Relaxed structures from a DFT study of Cu on Ga's site at the Sb core of the 90° Shockley partial in GaSb (F-43m)

They can include metastable forms and reference structures, such as a clean host or a free molecule. Learned potentials proposed many of the starting structures, and made any amorphous part.

The defect in the dipole's cell (CuGa287Sb288, charge -2), relaxed in r2SCAN:
576
Lattice="21.2393 -21.3152 0.0118 23.7565 21.3152 -0.032 0 0 17.3492" pbc="T T T"
Sb 22.111 -18.209 0.011
Ga 24.586 -17.31 0.01
Sb 16.961 -14.651 0.006
Sb 24.484 -14.652 0.007
Ga 19.468 -13.759 0.011
Ga 26.951 -13.716 0.001
Sb 11.88 -11.097 0.021
Sb 19.439 -11.093 0.008
Sb 26.921 -11.074 -0.001
Ga 21.948 -10.209 0.005
Sb 29.437 -7.554 -0.007
Sb 21.984 -7.548 0.007
Ga 24.493 -6.654 0.002
Ga 31.929 -6.676 0.013
Ga 9.303 -6.619 0.017
Ga 16.982 -6.646 0
Sb 9.211 -3.954 0.018
Sb 24.617 -3.994 0.002
Sb 32.002 -4.03 0.01
Ga 4.145 -3.101 0.018
Ga 19.657 -3.108 0
Ga 27.13 -3.092 -0.009
Sb 20.013 -0.461 0.001
Ga 1.225 0.446 0.035
Sb 38.312 3.031 -0.02
Sb 22.858 3.101 -0.003
Sb 15.516 3.235 -0.001
Ga 33.108 3.912 0.011
Ga 25.387 4.005 -0.005
Ga 40.798 3.996 -0.014
Ga 17.995 4.056 0.001
Sb 33.093 6.607 0.025
Sb 18.066 6.688 0.004
Sb 25.505 6.664 -0.003
Ga 28.03 7.542 0
Ga 35.623 7.52 -0.012
Ga 20.552 7.564 -0.003
Sb 20.575 10.209 0.001
Sb 28.065 10.208 -0.002
Ga 15.608 11.058 0.024
Ga 23.062 11.107 -0.008
Ga 30.582 11.099 0.012
Sb 23.022 13.762 -0.01
Sb 30.554 13.77 -0.005
Ga 18.05 14.581 -0.013
Ga 25.513 14.656 -0.012
Sb 25.408 17.313 -0.019
Ga 20.393 18.18 -0.016
Sb 3.769 -0.446 0.1
Ga 8.599 0.431 0.077
Sb 15.578 13.691 0.063
Ga 34.496 -3.165 0.187
Ga 14.948 0.676 0.341
Sb 35.031 -0.581 0.58
Ga 12.659 0.664 1.338
Sb 37.619 -0.658 1.914
Sb 13.228 -3.859 2.002
Sb 11.876 3.156 2.022
Sb 30.627 -11.094 2.142
Ga 13.173 -6.548 2.094
Ga 15.858 -3.044 2.142
Sb 31.132 -0.493 2.114
Ga 26.287 0.455 2.089
Ga 42.504 0.463 2.135
Ga 36.91 3.83 2.149
Ga 29.222 3.956 2.15
Ga 7.026 4.056 2.12
Ga 14.286 4.15 2.132
Sb 36.878 6.552 2.149
Ga 9.414 7.595 2.095
Sb 21.651 17.287 2.15
Ga 24.117 18.193 2.148
Sb 18.371 -18.199 2.17
Ga 20.86 -17.3 2.179
Sb 20.744 -14.645 2.175
Sb 28.187 -14.62 2.152
Ga 15.644 -13.806 2.175
Ga 23.237 -13.758 2.172
Sb 15.647 -11.113 2.17
Sb 23.199 -11.102 2.17
Ga 33.127 -10.276 2.158
Ga 10.623 -10.162 2.192
Ga 18.169 -10.212 2.179
Ga 25.688 -10.202 2.17
Sb 33.118 -7.652 2.162
Sb 25.718 -7.55 2.169
Sb 10.634 -7.463 2.18
Sb 18.21 -7.537 2.186
Ga 20.739 -6.659 2.177
Ga 28.213 -6.668 2.159
Sb 5.455 -3.966 2.195
Sb 20.867 -3.996 2.184
Sb 28.314 -4.014 2.159
Ga 38.003 -3.263 2.168
Ga 23.396 -3.095 2.167
Ga 30.811 -3.145 2.174
Ga 7.962 -3.019 2.231
Sb 16.413 -0.43 2.243
Sb 23.732 -0.445 2.152
Ga 18.906 0.446 2.202
Ga 5.082 0.458 2.25
Sb 4.59 3.102 2.168
Sb 19.149 3.101 2.172
Sb 26.644 3.103 2.152
Ga 21.648 3.998 2.168
Sb 29.301 6.636 2.161
Sb 21.765 6.654 2.166
Sb 14.351 6.759 2.167
Ga 31.846 7.508 2.201
Ga 16.846 7.564 2.174
Ga 24.265 7.558 2.165
Sb 16.853 10.195 2.187
Sb 24.306 10.219 2.165
Sb 31.867 10.205 2.181
Ga 19.331 11.088 2.171
Ga 26.812 11.114 2.164
Sb 19.289 13.731 2.168
Sb 26.787 13.778 2.16
Ga 21.761 14.636 2.161
Ga 29.295 14.684 2.167
Sb 23.771 20.852 2.16
Ga 35.592 -6.793 2.275
Sb 34.273 2.986 2.266
Sb 35.555 -4.169 2.363
Sb 7.675 -0.355 2.414
Ga 33.622 0.374 2.575
Sb 12.669 -0.378 3.87
Ga 12.079 -2.973 4.225
Sb 41.227 -0.465 4.25
Ga 29.891 0.44 4.231
Ga 38.644 0.434 4.18
Ga 10.67 4.111 4.221
Sb 10.654 6.739 4.248
Sb 22.119 -18.205 4.347
Ga 24.595 -17.306 4.35
Sb 16.962 -14.66 4.34
Sb 24.477 -14.656 4.342
Ga 19.472 -13.768 4.342
Ga 26.955 -13.765 4.335
Sb 19.443 -11.104 4.341
Sb 26.906 -11.12 4.334
Ga 14.391 -10.163 4.328
Ga 21.951 -10.218 4.339
Ga 29.388 -10.247 4.318
Sb 21.989 -7.558 4.338
Sb 29.385 -7.616 4.328
Sb 14.409 -7.467 4.302
Ga 31.886 -6.838 4.331
Ga 24.493 -6.657 4.335
Sb 31.884 -4.223 4.328
Sb 24.615 -4.001 4.33
Ga 19.622 -3.086 4.348
Ga 27.123 -3.106 4.324
Sb 27.395 -0.453 4.301
Ga 1.245 0.457 4.328
Sb 15.435 3.101 4.276
Sb 22.872 3.102 4.333
Sb 38.307 3.084 4.309
Sb 8.203 3.23 4.323
Ga 17.923 3.984 4.333
Ga 25.402 4.001 4.322
Ga 40.827 3.992 4.303
Sb 18.035 6.637 4.34
Sb 25.519 6.667 4.327
Ga 20.526 7.53 4.333
Ga 35.63 7.497 4.328
Ga 13.127 7.605 4.334
Ga 28.046 7.556 4.324
Sb 13.118 10.227 4.339
Sb 20.561 10.181 4.333
Sb 28.091 10.232 4.327
Ga 23.047 11.091 4.333
Ga 30.613 11.147 4.338
Sb 23.011 13.747 4.329
Sb 30.62 13.837 4.329
Ga 18.054 14.597 4.348
Ga 25.5 14.641 4.326
Sb 25.385 17.297 4.318
Ga 20.407 18.2 4.315
Sb 11.88 -11.113 4.353
Ga 16.956 -6.609 4.352
Ga 9.388 -6.497 4.358
Sb 39.216 -4.075 4.359
Sb 17.046 -3.936 4.362
Sb 9.413 -3.786 4.359
Ga 4.112 -3.114 4.351
Sb 3.756 -0.455 4.351
Sb 19.99 -0.44 4.423
Ga 15.154 0.43 4.391
Ga 22.542 0.451 4.358
Sb 30.444 3.06 4.354
Ga 33.075 3.882 4.448
Sb 33.092 6.586 4.401
Ga 15.62 11.038 4.366
Sb 15.601 13.662 4.405
Ga 34.298 -3.281 4.538
Ga 8.79 0.663 4.688
Sb 33.797 -0.692 5.068
Ga 11.072 0.654 5.691
Sb 31.149 -0.668 6.271
Sb 37.67 -0.505 6.431
Ga 42.49 0.45 6.42
Sb 11.817 3.143 6.369
Ga 9.426 7.578 6.439
Sb 18.351 -18.209 6.513
Ga 20.847 -17.313 6.516
Sb 20.733 -14.655 6.516
Sb 28.186 -14.611 6.52
Ga 15.697 -13.753 6.509
Ga 23.229 -13.77 6.514
Sb 15.67 -11.078 6.493
Sb 23.187 -11.113 6.512
Sb 30.631 -11.101 6.485
Ga 10.624 -10.173 6.522
Ga 18.191 -10.201 6.507
Ga 25.677 -10.219 6.501
Ga 33.118 -10.244 6.52
Sb 25.698 -7.57 6.506
Sb 33.11 -7.62 6.53
Sb 10.633 -7.474 6.522
Sb 18.229 -7.537 6.502
Ga 20.753 -6.659 6.505
Ga 28.193 -6.707 6.501
Ga 13.168 -6.554 6.492
Sb 28.257 -4.065 6.504
Sb 5.428 -4 6.509
Sb 20.881 -4.001 6.501
Sb 13.216 -3.862 6.481
Ga 30.75 -3.269 6.482
Ga 37.962 -3.17 6.508
Ga 23.41 -3.101 6.501
Ga 7.923 -3.046 6.506
Sb 23.757 -0.454 6.514
Ga 26.269 0.473 6.492
Sb 4.59 3.115 6.509
Sb 19.125 3.091 6.507
Sb 26.624 3.118 6.503
Ga 14.303 4.007 6.461
Ga 21.638 3.984 6.497
Ga 29.181 3.996 6.496
Ga 37.039 3.972 6.524
Ga 7.036 4.069 6.52
Sb 21.759 6.645 6.501
Sb 36.945 6.646 6.501
Sb 14.329 6.656 6.482
Sb 29.285 6.664 6.505
Ga 16.817 7.526 6.509
Ga 24.263 7.543 6.496
Ga 31.826 7.537 6.539
Sb 16.843 10.166 6.532
Sb 24.302 10.204 6.498
Sb 31.86 10.223 6.514
Ga 19.326 11.058 6.503
Ga 26.808 11.094 6.496
Sb 19.299 13.702 6.501
Sb 26.776 13.757 6.492
Ga 21.762 14.642 6.496
Ga 29.279 14.657 6.49
Sb 21.655 17.3 6.488
Ga 24.126 18.205 6.488
Sb 23.802 20.868 6.466
Ga 35.6 -6.797 6.581
Sb 35.565 -4.171 6.65
Ga 15.81 -3.006 6.555
Sb 7.336 -0.431 6.611
Ga 18.675 0.45 6.582
Ga 4.856 0.453 6.557
Sb 34.518 3.051 6.636
Sb 16.071 -0.346 6.738
Ga 35.238 0.472 6.955
Sb 11.072 -0.409 8.2
Sb 14.443 -7.518 8.639
Ga 11.71 -3.002 8.551
Sb 27.552 -0.456 8.599
Sb 41.385 -0.469 8.628
Ga 30.144 0.442 8.56
Ga 38.894 0.423 8.564
Sb 30.479 3.088 8.64
Ga 10.683 4.09 8.557
Sb 10.646 6.716 8.606
Ga 13.131 7.561 8.647
Sb 22.112 -18.208 8.688
Ga 24.587 -17.31 8.686
Sb 24.484 -14.652 8.682
Sb 16.965 -14.645 8.686
Ga 19.474 -13.756 8.688
Ga 26.951 -13.717 8.676
Sb 11.88 -11.103 8.696
Sb 19.44 -11.091 8.684
Sb 26.92 -11.076 8.674
Ga 14.402 -10.198 8.668
Ga 21.949 -10.208 8.68
Ga 29.412 -10.203 8.654
Sb 29.431 -7.56 8.67
Sb 21.984 -7.548 8.682
Ga 24.492 -6.656 8.677
Ga 31.924 -6.692 8.693
Ga 9.303 -6.619 8.69
Ga 16.982 -6.647 8.675
Sb 39.205 -4.101 8.657
Sb 9.212 -3.954 8.692
Sb 17.105 -3.986 8.669
Sb 24.613 -3.996 8.677
Sb 31.973 -4.044 8.696
Ga 4.147 -3.1 8.692
Ga 19.657 -3.109 8.675
Ga 27.125 -3.096 8.671
Sb 20.012 -0.461 8.675
Ga 1.231 0.448 8.709
Ga 22.527 0.454 8.657
Sb 8.265 3.11 8.658
Sb 22.858 3.101 8.671
Sb 38.339 3.054 8.687
Sb 15.516 3.235 8.673
Ga 25.386 4.006 8.671
Ga 40.834 4.006 8.668
Ga 17.995 4.055 8.675
Sb 33.097 6.596 8.699
Sb 18.066 6.688 8.68
Sb 25.503 6.664 8.671
Ga 28.028 7.544 8.677
Ga 35.629 7.512 8.674
Ga 20.552 7.562 8.671
Sb 13.124 10.187 8.658
Sb 20.576 10.208 8.676
Sb 28.065 10.209 8.672
Ga 15.61 11.05 8.7
Ga 23.062 11.107 8.666
Ga 30.582 11.1 8.684
Sb 15.583 13.683 8.744
Sb 23.024 13.762 8.664
Sb 30.554 13.77 8.668
Ga 18.054 14.576 8.66
Ga 25.515 14.655 8.662
Sb 25.41 17.312 8.655
Ga 20.4 18.181 8.659
Sb 3.774 -0.445 8.774
Ga 8.6 0.432 8.751
Ga 33.09 3.896 8.76
Ga 34.48 -3.254 8.871
Ga 14.948 0.676 9.016
Sb 34.984 -0.674 9.388
Ga 12.659 0.664 10.012
Sb 37.625 -0.654 10.615
Sb 13.228 -3.858 10.676
Sb 11.876 3.156 10.696
Sb 28.187 -14.62 10.827
Ga 23.237 -13.758 10.848
Sb 15.647 -11.113 10.847
Sb 23.198 -11.102 10.845
Sb 30.627 -11.095 10.819
Ga 33.126 -10.277 10.834
Ga 25.688 -10.202 10.846
Sb 33.116 -7.654 10.844
Sb 25.717 -7.551 10.844
Ga 28.211 -6.669 10.837
Ga 13.173 -6.548 10.768
Sb 28.31 -4.015 10.838
Ga 37.998 -3.271 10.847
Ga 23.395 -3.096 10.844
Ga 15.858 -3.044 10.816
Sb 31.122 -0.498 10.805
Sb 23.728 -0.446 10.826
Ga 26.279 0.457 10.77
Ga 42.511 0.464 10.819
Sb 4.59 3.102 10.844
Sb 19.149 3.101 10.846
Sb 26.643 3.104 10.827
Ga 21.648 3.998 10.843
Ga 29.221 3.96 10.845
Ga 7.026 4.056 10.795
Ga 14.286 4.15 10.807
Sb 29.3 6.639 10.836
Sb 36.878 6.552 10.838
Sb 21.765 6.654 10.841
Sb 14.351 6.759 10.843
Ga 9.414 7.594 10.77
Ga 16.847 7.564 10.85
Ga 24.265 7.558 10.841
Sb 24.306 10.219 10.839
Sb 31.867 10.204 10.849
Ga 19.331 11.087 10.844
Ga 26.812 11.114 10.839
Sb 19.29 13.73 10.844
Sb 26.788 13.778 10.835
Ga 21.763 14.635 10.834
Ga 29.295 14.685 10.84
Sb 21.653 17.285 10.825
Ga 24.12 18.193 10.821
Sb 23.776 20.851 10.83
Sb 18.374 -18.199 10.861
Ga 20.862 -17.299 10.859
Sb 20.745 -14.645 10.853
Ga 15.645 -13.806 10.858
Ga 10.623 -10.162 10.867
Ga 18.17 -10.213 10.856
Sb 10.634 -7.463 10.853
Sb 18.21 -7.538 10.861
Ga 20.738 -6.66 10.853
Sb 5.455 -3.966 10.869
Sb 20.866 -3.996 10.859
Ga 30.807 -3.15 10.874
Ga 7.963 -3.019 10.905
Sb 16.413 -0.429 10.917
Ga 18.906 0.446 10.877
Ga 5.084 0.458 10.925
Ga 36.914 3.831 10.859
Ga 31.845 7.508 10.881
Sb 16.854 10.195 10.865
Ga 35.591 -6.803 10.953
Sb 34.275 2.989 10.987
Sb 35.554 -4.179 11.066
Sb 7.676 -0.355 11.089
Ga 33.575 0.395 11.369
Sb 12.669 -0.378 12.545
Ga 12.079 -2.973 12.9
Sb 41.228 -0.472 12.918
Ga 29.886 0.447 12.926
Ga 38.642 0.412 12.95
Ga 10.67 4.111 12.895
Sb 10.654 6.739 12.923
Sb 22.119 -18.206 13.025
Ga 24.594 -17.306 13.026
Sb 16.958 -14.664 13.021
Sb 24.477 -14.657 13.017
Ga 19.467 -13.77 13.019
Ga 26.954 -13.765 13.011
Sb 11.88 -11.107 13.027
Sb 19.442 -11.106 13.017
Sb 26.906 -11.12 13.01
Ga 14.39 -10.16 13.004
Ga 21.95 -10.218 13.014
Ga 29.388 -10.245 12.994
Sb 21.989 -7.558 13.013
Sb 29.386 -7.614 13.005
Sb 14.41 -7.464 12.977
Ga 31.885 -6.825 13.011
Ga 24.492 -6.656 13.01
Ga 16.956 -6.608 13.027
Ga 9.388 -6.497 13.032
Sb 31.907 -4.215 13.013
Sb 39.215 -4.077 13.04
Sb 24.615 -4 13.006
Sb 17.047 -3.935 13.037
Sb 9.413 -3.786 13.033
Ga 4.112 -3.116 13.025
Ga 19.622 -3.086 13.024
Ga 27.123 -3.104 13.004
Sb 3.756 -0.456 13.025
Sb 27.393 -0.451 12.975
Ga 1.245 0.455 13.002
Ga 22.543 0.452 13.035
Sb 15.435 3.101 12.951
Sb 22.872 3.103 13.008
Sb 30.46 3.066 13.032
Sb 38.29 3.067 13.019
Sb 8.203 3.23 12.998
Ga 17.923 3.984 13.009
Ga 25.402 4.002 12.999
Ga 40.804 3.985 12.987
Sb 18.036 6.638 13.016
Sb 25.52 6.668 13.002
Ga 20.526 7.531 13.008
Ga 35.624 7.504 13.016
Ga 13.127 7.606 13.009
Ga 28.047 7.557 13.002
Sb 13.118 10.227 13.015
Sb 20.56 10.183 13.008
Sb 28.09 10.233 13.002
Ga 15.619 11.043 13.042
Ga 23.047 11.091 13.008
Ga 30.613 11.147 13.01
Sb 23.01 13.746 13.004
Sb 30.62 13.836 13.001
Ga 18.052 14.599 13.02
Ga 25.5 14.641 13
Sb 25.385 17.297 12.993
Ga 20.405 18.195 12.988
Sb 19.991 -0.44 13.098
Ga 15.154 0.43 13.065
Sb 33.088 6.595 13.072
Sb 15.599 13.666 13.089
Ga 34.295 -3.19 13.212
Ga 33.103 3.9 13.2
Ga 8.789 0.663 13.364
Sb 33.92 -0.615 13.844
Ga 11.071 0.654 14.367
Sb 31.182 -0.666 14.926
Sb 11.818 3.143 15.044
Sb 37.546 -0.514 15.119
Ga 42.485 0.443 15.096
Ga 14.303 4.007 15.136
Ga 9.426 7.579 15.113
Sb 23.799 20.867 15.138
Sb 18.342 -18.215 15.19
Ga 20.837 -17.317 15.191
Sb 20.731 -14.658 15.191
Sb 28.186 -14.611 15.195
Ga 15.683 -13.751 15.185
Ga 23.226 -13.772 15.189
Sb 15.671 -11.076 15.168
Sb 23.186 -11.114 15.186
Sb 30.632 -11.1 15.159
Ga 10.623 -10.168 15.197
Ga 18.189 -10.199 15.182
Ga 25.676 -10.219 15.176
Ga 33.117 -10.24 15.195
Sb 25.698 -7.571 15.181
Sb 33.114 -7.618 15.203
Sb 10.633 -7.47 15.197
Sb 18.23 -7.535 15.177
Ga 20.754 -6.658 15.18
Ga 28.191 -6.705 15.175
Ga 13.168 -6.552 15.167
Sb 28.265 -4.065 15.178
Sb 5.428 -4.001 15.184
Sb 20.882 -4 15.176
Sb 13.216 -3.86 15.156
Ga 30.753 -3.254 15.157
Ga 23.41 -3.1 15.177
Ga 37.971 -3.128 15.179
Ga 7.922 -3.047 15.181
Ga 15.811 -3.005 15.23
Sb 23.76 -0.453 15.19
Ga 4.853 0.452 15.233
Ga 26.272 0.472 15.171
Sb 4.591 3.114 15.184
Sb 19.126 3.091 15.181
Sb 26.625 3.117 15.177
Ga 21.639 3.985 15.173
Ga 29.184 3.992 15.17
Ga 36.936 3.953 15.201
Ga 7.037 4.069 15.194
Sb 21.759 6.646 15.176
Sb 36.939 6.638 15.177
Sb 14.329 6.656 15.157
Sb 29.288 6.662 15.179
Ga 16.816 7.528 15.184
Ga 24.264 7.543 15.171
Ga 31.827 7.546 15.213
Sb 16.841 10.168 15.207
Sb 24.302 10.204 15.173
Sb 31.859 10.229 15.188
Ga 19.325 11.061 15.177
Ga 26.809 11.094 15.171
Sb 19.295 13.704 15.175
Sb 26.775 13.757 15.167
Ga 21.759 14.642 15.171
Ga 29.28 14.655 15.165
Sb 21.653 17.297 15.164
Ga 24.122 18.204 15.162
Ga 35.593 -6.762 15.257
Sb 35.568 -4.143 15.316
Sb 7.334 -0.432 15.286
Ga 18.677 0.45 15.257
Sb 34.479 2.928 15.305
Sb 16.072 -0.345 15.413
Cu 35.268 0.514 15.642
Sb 11.071 -0.409 16.876
Ga 11.71 -3.002 17.226
Ga 30.166 0.436 17.194
Ga 38.877 0.394 17.183
Ga 10.684 4.09 17.232
Ga 14.402 -10.195 17.341
Ga 29.414 -10.198 17.327
Sb 14.444 -7.516 17.313
Sb 39.199 -4.102 17.324
Sb 17.106 -3.984 17.344
Sb 27.567 -0.454 17.275
Sb 41.377 -0.474 17.3
Ga 22.529 0.454 17.333
Sb 8.266 3.11 17.332
Sb 30.49 3.086 17.308
Sb 10.646 6.716 17.281
Ga 13.131 7.561 17.322
Sb 13.124 10.187 17.331
